isolated Re atom on defective free-standing ML 1T-PtSe2 (one V_Se, upper Se sublayer) | rev-vdW-DF2 on r2SCAN+rVV10 geometries (remark: the same calculation in r2SCAN+rVV10 missed its lab check; a second code binds it more weakly; a lower state that displaces an atom of the sheet isn't counted) | adsorption energy at the most stable site, relative to the isolated atom (positive = bound) 5.04 eV
Cu adatom on free-standing 1L 1H-MoTe2 with one top-face Te atom exchanged for O | rev-vdW-DF2 on r2SCAN+rVV10 geometries (remark: the same calculation in r2SCAN+rVV10 missed its lab check) | adsorption energy at the most stable site, relative to the isolated atom (positive = bound) 1.37 eV | saddle-point energy for permeation relative to the free atom -0.55 eV | ΔE_min (ref. adatom on pristine sheet) -0.07 eV | transition-state energy for passing through the sheet, relative to an adatom on the pristine sheet 0.75 eV
Al in Fm-3m, interstitial H paired with Ru substituting for Al, 108-site supercell | r²SCAN (remark: not checked against measurements) | binding energy of the lowest-energy configuration found (positive = attractive) 0.084 eV
one Mo adatom on freestanding perfect 1H-WSe2 monolayer with the in-plane lattice expanded by 4% biaxially | HSE06+rVV10 on r2SCAN+rVV10 geometries (remark: the same calculation in r2SCAN+rVV10 missed its lab check) | adsorption energy at the most stable site, relative to the isolated atom (positive = bound) 3.76 eV
Cu in Fm-3m, interstitial B paired with Mo substituting for Cu, 108-site supercell, 4.11 Å apart, sharing 1 host neighbour, B beside 6 Cu | RPBE on rescaled r2SCAN geometries (remark: not checked against measurements; the lone B has another site of nearly the same energy) | Eb (positive if bound) 0.049 eV
single Al atom on Se-deficient freestanding monolayer 1T-PtSe2, with a closest pair of Se atoms removed from the top and bottom surfaces | rev-vdW-DF2 on r2SCAN+rVV10 geometries (remark: the same calculation in r2SCAN+rVV10 missed its lab check) | adsorption energy at the most stable site, relative to the isolated atom (positive = bound) 4.60 eV | saddle-point energy for permeation relative to the free atom -3.83 eV | ΔE_min (ref. adatom on pristine sheet) -2.72 eV | transition-state energy for passing through the sheet, relative to an adatom on the pristine sheet -1.95 eV
isolated tungsten atom on a free-standing hexagonal BN monolayer with a quadruple vacancy, formed by removing one B atom and the three atoms bonded to it | r2SCAN+rVV10 (remark: this method missed its lab check) | adsorption energy at the most stable site, relative to the isolated atom (positive = bound) 3.46 eV | most favorable site energy measured from bulk tungsten 4.90 eV | ΔE_min (ref. adatom on pristine sheet) -3.12 eV
isolated rhodium atom on a free-standing hexagonal BN monolayer with a quadruple vacancy, formed by removing one B atom and the three atoms bonded to it | RPBE on r2SCAN+rVV10 geometries (remark: the same calculation in r2SCAN+rVV10 missed its lab check) | adsorption energy at the most stable site, relative to the isolated atom (positive = bound) 3.71 eV | ΔE_min (ref. adatom on pristine sheet) -3.12 eV
single Ni adatom on suspended graphene containing a divacancy with its 4 edge atoms alternately replaced by N and O | RPBE on r2SCAN+rVV10 geometries (remark: the same calculation in r2SCAN+rVV10 missed its lab check) | adsorption energy at the most stable site, relative to the isolated atom (positive = bound) 3.02 eV | ΔE_min (ref. adatom on pristine sheet) -2.26 eV
single Pt atom on freestanding pristine monolayer 1T-HfSe2 | RPBE on r2SCAN+rVV10 geometries (remark: the same calculation in r2SCAN+rVV10 missed its lab check; may not be converged) | adsorption energy at the most stable site, relative to the isolated atom (positive = bound) 3.69 eV | saddle-point energy for permeation relative to the free atom -2.23 eV
one W atom on free-standing monolayer 1T-SnS2 with one S vacancy in the upper face | r2SCAN+rVV10 (remark: this method missed its lab check; may not be converged) | adsorption energy at the most stable site, relative to the isolated atom (positive = bound) 7.96 eV | saddle-point energy for permeation relative to the free atom -4.44 eV | most favorable site energy measured from bulk tungsten 0.40 eV | transition-state energy for passing through the sheet, relative to bulk W 3.92 eV | ΔE_min (ref. adatom on pristine sheet) -2.89 eV | transition-state energy for passing through the sheet, relative to an adatom on the pristine sheet 0.63 eV
single Cd atom on freestanding 1H-WS2 monolayer with one S vacancy in the top S layer | r2SCAN+rVV10 (remark: this method missed its lab check) | adsorption energy at the most stable site, relative to the isolated atom (positive = bound) 0.33 eV | saddle-point energy for permeation relative to the free atom 6.51 eV | most favorable site energy measured from bulk cadmium 1.00 eV | transition-state energy for passing through the sheet, relative to bulk Cd 7.84 eV | ΔE_min (ref. adatom on pristine sheet) -0.11 eV | transition-state energy for passing through the sheet, relative to an adatom on the pristine sheet 6.73 eV